Computed values

Task: estimate the r2SCAN result for a sheet of Ti2Se3S (remark: doubtful: it includes the strain energy of another functional's geometry).
Answer: energy of mixing from TiS2 and TiSe2 as such sheets -1.684 meV/atom